Simulation summary

monoclinic Pb2SnO6 in #15 by r2SCAN → shear modulus 44 GPa, Young's modulus 118 GPa
orthorhombic YPdGa2 in #63 by r2SCAN → shear modulus 56 GPa, Young's modulus 143 GPa
orthorhombic ordered Ba0.5Ca0.5O in #62 by r2SCAN → shear modulus 39 GPa, Young's modulus 101 GPa
monoclinic Y4Se3S2 in #12 by PBEsol → shear modulus 36 GPa, Young's modulus 89 GPa
NiRhSb6 in C2/m by r2SCAN+rVV10 → shear modulus 48 GPa, Young's modulus 123 GPa
orthorhombic Mo3N2 in #70 by r2SCAN+rVV10 → shear modulus 156 GPa, Young's modulus 405 GPa
DyCu4Al8 in I4/mmm by r2SCAN → shear modulus 74 GPa, Young's modulus 184 GPa
tetragonal Y4CS3 in #139 by r2SCAN → shear modulus 70 GPa, Young's modulus 170 GPa
orthorhombic YWN2 in #62 by r2SCAN → shear modulus 160 GPa, Young's modulus 394 GPa
orthorhombic ZrBi in #63 by r2SCAN+rVV10 → shear modulus 55 GPa, Young's modulus 138 GPa
rhombohedral KLi3Fe(C2O4)3 in #167 by r2SCAN+U → shear modulus 9 GPa, Young's modulus 24 GPa
monoclinic Ga2Te3 in #9 by r2SCAN+rVV10 → shear modulus 20 GPa, Young's modulus 49 GPa